crystal	system	theory	remark	smallest-magnitude principal value of the ¹⁸¹Ta hyperfine coupling tensor [MHz]	principal ¹⁸¹Ta HFCC (second largest in magnitude) [MHz]	¹⁸¹Ta A-tensor principal component with the largest absolute value [MHz]
monoclinic HfO₂	Ta_Hf-Sn_Hf complex, charge 0, spin 1/2, about C1 symmetry, nucleus: Ta with 7 O at 1.92 to 2.21 Å, part of the defect, 3.45 Å from the atom with the most spin	HSE06	transition-metal guests' couplings missed their lab check; this charge is never the stable one; much of the isotropic part may be the PAW potential's error; the PAW potential made test molecules' isotropic parts too large; the orbital term is left out, and may be large; the isotropic part lacks core polarization; in a test radical the isotropic part was over 25% off the all-electron value	-45.2	-67.4	-73.6